compound	symmetry	system	method	remark	binding energy of interstitial I to the vacancy (positive if they attract, without zero-point energy) [eV]	binding energy of interstitial I to the vacancy (positive if they attract, with zero-point energy from r2SCAN) [eV]
Ni3Si	Pm-3m	I trapped at a vacancy of Ni, I next to 11 Ni and 1 Si, one Si atom moved from its own site to a site of Ni	r²SCAN+rVV10 on rescaled r²SCAN geometries	not checked against measurements; the lowest interstitial has a host atom off its site, which may take a high barrier to reach; the whole cell distorts with the interstitial, so it may depend much on the cell's size; the small cell strains the interstitial, raising its energy	4.60	4.60